compound	case	method	remark	ω_max(Γ) [cm-1]
GeSb2Se2Te2	sheet, +0.75% uniaxial strain along a shortest lattice vector	rVV10	without LO-TO splitting	183